Computed values

Al(N(CH3)2)2Cp adsorbed on Al-terminated θ-CuAl2(001); rev-vdW-DF2; ΔE_ZPE upon adsorption 0.07 eV; work-function difference between the surface with and without the adsorbate, one adsorbate per 1.83 nm² -0.33 eV; highest harmonic vibrational frequency of the adsorbate 3125 cm^-1
the gas-phase dissociative electron attachment e⁻ + SiI(NMe2)2 → Si(NMe2)2 + I⁻; B2GP-PLYP-D3(BJ)//ωB97X-D3(BJ) (remark: not checked against measurements); thermochemical onset at 0 K -1.36 eV
the reaction ZrI4* + Si* → ZrI3* + SiI* on Si-terminated ZrSi2(021) (axes c < a < b); RPBE//rev-vdW-DF2 (remark: this method puts whole depositions too far uphill); surface reaction energy ΔE, each adsorbate in its own cell -0.36 eV
loss of one H atom from adsorbed CH3CH(CH3)OH to the Rh(111) surface, leaving CH3CH(CH2)OH* and H*, at a PF3 precoverage of 3.0 per nm², cell cross-section 1.01 nm^2; r²SCAN+rVV10//rev-vdW-DF2 (remark: the same calculation in rev-vdW-DF2 missed its lab check on clean surfaces' barriers; the slab's lower magnetic state isn't used); activation energy (Ea) relative to the adsorbed reactant state 0.74 eV; ΔΔE_TS (covered − clean, each vs. gas phase) -0.05 eV
freestanding (110)-oriented rutile GeO2 (P42/mnm) film 4 cation layers thick, (2×1) surface cell of 36 Å², 5 H2O adsorbed per side; r²SCAN+rVV10 (remark: not checked against measurements); mean surface M–(μ_2-O) bond distance 1.84 Å; avg. Bader charge of surface O (CN = 2) -1.28 e; mean surface M–(μ_3-O) bond distance 1.89 Å; avg. Bader charge of surface O (CN = 3) -1.30 e; average M–OH bond length for surface OH coordinated to 1 cation 1.91 Å; mean net Bader charge of OH attached to 1 cation at the surface -0.65 e
amorphous Ga-Zn oxide (Ga:Zn = 1:1), O atom (bonded to 1 Ga and 2 Zn at 1.83 to 1.97 Å) (the higher in coupling of 2 such), defect-free, quenched sample 1; HSE06 on r²SCAN geometries (remark: such values missed their lab check; a learned potential made the glass); ¹⁷O quadrupole coupling constant (C_Q) 4.22 MHz
clean Ge(001)-(2×1) surface, reaction GaCl3(g) → GaCl2* + Cl* (dissociative adsorption; the two halves go to opposite ends of two neighbouring dimers) at whichever two nearby dimer atoms give the lowest path (bare Ge and bare Ge), periodic surface cell, 2.56 nm²; transition-state theory on HSE06-D3(BJ)//r²SCAN+rVV10 (remark: r2SCAN+rVV10 missed its lab check on barriers; a higher saddle may lie on the way; a lower path may exist); log₁₀ of the first-order rate constant for reaction from the adsorbed state, in s⁻¹, at 300 °C 7.5; log₁₀ of the first-order rate constant for reaction from the adsorbed state, in s⁻¹, at 400 °C 8.2; log₁₀ of the first-order rate constant for reaction from the adsorbed state, in s⁻¹, at 500 °C 8.7
a-SiO2 with a surface OH coverage of 4.1 per nm², reaction O-[C4H12NSi]* + MoO2Cl2 → O-MoOCl2(O[C4H12NSi])* at a full inhibitor layer of bis(dimethylamino)dimethylsilane (bound by SiMe2(NMe2)2 + H* → SiC4H12N* + C2H7N; 2.1 per nm²), less one molecule per cell,, simulation cell cross-section 1.45 nm²; rev-vdW-DF2//r²SCAN+rVV10 (remark: not checked against measurements; from a constrained structure, not a true saddle; one patch of a glass that a learned potential made; the reference layer relaxed to a lower form; the slab has a lower form); transition-state energy relative to the separated reactants 1.05 eV; energy barrier with respect to the adsorbed state 1.61 eV
surface decomposition of COH* to CO* + H* on the Si termination of Mo3Si(110); optB88-vdW//rev-vdW-DF2 (remark: the same calculation in rev-vdW-DF2 missed its lab check); activation energy (Ea) relative to the adsorbed reactant state 0.40 eV
β-Ga2O3 [C2/m], (Ge_{Ga}–O_{i}) defect complex, q = +1, sites: Ga (6 O at 1.94–2.08 Å) and O (3 Ga at 1.84–1.94 Å); r2SCAN (remark: such values missed their lab check); initial-state O 1s core-level shift ΔEB with respect to the perfect crystal for the atom at 2.8 Å from the defect centre 0.84 eV; initial-state O 1s core-level binding-energy shift relative to the perfect crystal (single atom 3.1 Å from the defect center, lower value of the 2 inequivalent sites at that distance) 0.07 eV; initial-state O 1s core-level binding energy shift relative to the pristine crystal for an atom 3.1 Å from the defect center (higher value of 2 inequivalent site types at that distance) 0.49 eV; initial-state O 1s core-level shift ΔEB with respect to the perfect crystal for the atom at 3.2 Å from the defect centre 0.47 eV
dissociation of adsorbed CH2C(CH2)N into adsorbed CH2CN and CH2 on the Si-terminated CoSi2(111) surface; harmonic transition-state theory on rev-vdW-DF2 (remark: this method missed its lab check on barriers); log10 of the forward rate coefficient in s⁻¹ at 200 °C -4.5; log10 of the forward rate coefficient in s⁻¹ at 300 °C -1.3; log10 of the forward rate coefficient in s⁻¹ at 400 °C 1.0; 300 °C reverse rate constant per site at unit coverages, log10(k/s⁻¹) 4.8
reaction SbClBr2(g) → SbClBr(g) + Br(g); PBE0-D3(BJ)//ωB97X-D3(BJ) (remark: not checked against measurements); dissociation energy at 0 K 2.80 eV
isolated system of one neutral nickel atom and one neutral indium atom, lowest electronic state found, relative to the separated-atom limit; scalar-relativistic PBE0 (remark: not checked against measurements); interaction potential at an internuclear distance of 0.3 Å 8594.2 eV; interaction potential at an internuclear distance of 0.35 Å 5781.4 eV; interaction potential at an internuclear distance of 0.4 Å 4024.5 eV; interaction potential at an internuclear distance of 0.45 Å 2903.7 eV; interaction potential at an internuclear distance of 0.5 Å 2091.4 eV; interaction potential at an internuclear distance of 0.6 Å 1100.4 eV
gas-phase reaction RuO4 + B(OH)(OSiH3)2 → RuO3(OB(OSiH3)2)(OH), second reactant: a molecular model of boron's hydroxyl; surface modeled: silica; PW6B95-D3(BJ)//ωB97X-D3(BJ) (remark: not checked against measurements); ΔH‡ (298 K, singlet path, vs. separated reactants) 123.8 kJ mol⁻¹
gas-phase reaction HfCl4 + Si(OH)(CH3)(OSiH3)2 → Hf(OSi(CH3)(OSiH3)2)Cl3 + HCl, second reactant: a molecular model of a silanol beside a methyl; surface modeled: a low-k organosilicate; r²SCAN-D4//ωB97X-D3(BJ) (remark: not checked against measurements; the saddle lies below the separated products; another of the model's groups binds in the highest saddle, which may lie too low); ΔH‡ (298 K, singlet path, vs. separated reactants) -30.8 kJ mol⁻¹
amorphous Si2N2O slab bearing 1.7 NH2, 3.4 OH and 3.4 NH per square nanometer of surface, band of the rock of NH2 bonded to Si (mixed with the bend of OH bonded to Si; the lower in wavenumber of 2 such; one mode per cell), supercell cross-section 1.2 nm²; rev-vdW-DF2 (remark: not checked against measurements; one small patch, and a learned potential made the glass); infrared intensity I⊥ (per cell, field perpendicular to the surface plane) 25 km/mol